According to DFT-r2SCAN, MnNiZn (space group P4mm, #99) has a misfit strain ε on the MgAl2O4(001) substrate (optimal simple match with symmetry preserved) of 1.0 %.

At the DFT-r2SCAN level, MnNiAl (space group P4mm) shows a misfit strain ε on the MgAl2O4(001) substrate (optimal simple match with symmetry preserved) of 2.2 %.